Computed values

At the HSE06@PBE level, CsP4F13 (space group I-4) (fixed CsAs4F13 cell) shows a calculated min. direct gap of 6.321 eV.
At the HSE level, Sn3Ge4SeTe6 (space group Cm) (-1% (001) biaxial strain) shows a calculated energy gap of 0.45 eV.
According to optB88-vdW, TaWMo2Se8 (space group P-6m2) has an electronic density of states near the Fermi level (within about 0.4 eV) of 0.207 states/eV per atom.
At the optB86b-vdW level, MoWS2Se2 (space group P-6m2) shows a ΔH_f of -0.79 eV per atom.